Simulation summary

Compound & Symmetry & Case & Method & Calculated band gap [eV] \\
\hline
In2SeS & Cm & - & LMBJ & 1.8 \\
NbW$_3$CN$_3$ & P-6m2 & - & HSE06 & 0.0 \\
Tl$_2$HfCl$_2$Br$_4$ & C2/m & - & HSE06 & 4.2 \\
ordered Ga$_{0.25}$Al$_{0.75}$P$_{0.5}$Sb$_{0.5}$ & R3m & +1.2% shear strain between [11-20] and [1-100] & PBEsol & 0.0 \\